DFT results

TASK gives zinc on the hafnium site near the interface of a-HfO2 on a-In3GaZn2O8 (8-coordinated site (all O) in amorphous HfO2, 2.0 Å away from interface 1) (remark: one site in one model; a metastable level in HSE06; involves a charge at which the stack's own anions bond to each other; not converged with the cell's size; the same calculation in HSE06 missed its lab check) a transition level above valence band of amorphous In3GaZn2O8 (+2/+1) of 0.29 eV.

r2SCAN gives nitrogen substituting for oxygen together with added hydrogen near the amorphous Al2O3/amorphous In3GaZn2O8 interface (d_int = 6.9 Å (in a-In3GaZn2O8, from interface #1)) (remark: one site in one model; a metastable level in HSE06; the glass itself may hold the carrier; includes a wider rearrangement of the stack; its depth differs with its charge; the same calculation in HSE06 missed its lab check) a transition level above valence band of amorphous In3GaZn2O8 (+3/+2) of 0.64 eV.